* Ge2TeSe, sheet: HSE03 calculated energy band gap 1.2 eV
* tetragonal HfZrO4(110) surface (I4_1/a, No. 88), 3.6 Å film: DFT-r2SCAN γ_surf 1.1 J/m²
* orthorhombic PbSnO2 (Pmma, No. 51), sheet, 1 layer: revTPSS VBM depth below vacuum 4.7 eV
* hexagonal CrNbC2(11-20) surface (P-6m2, No. 187), 8.7 Å film: DFT-PBE (remark: doubtful) work function Φ 3.8 eV
* cubic V6FeNi (Pm-3, No. 200), Mn_Fe, 1 in 4: SevenNet-0 (machine-learned potential) substitution energy E_sub 0.0 eV
* monoclinic IrPt3Si4 (Pm, No. 6), Mn_Ir, 1 in 4: DFT-PBE electronic density of states near the Fermi level (within about 0.4 eV) 0.247 states/eV per atom, spin polarization around the Fermi energy -4.49 %, net spin magnetic moment per cell 1.018 Bohr magnetons, maximum local spin moment 1.065 Bohr magnetons
* fcc Ru(001) surface, 3.7 Å film: DFT (LDA) γ_surf 3.5 J/m²
* rhombohedral CaSiGe(11-20) surface (R3m, No. 160), 7.8 Å film: DFT (LDA) (remark: doubtful: it includes the strain energy of another functional's geometry) γ_surf 1.1 J/m²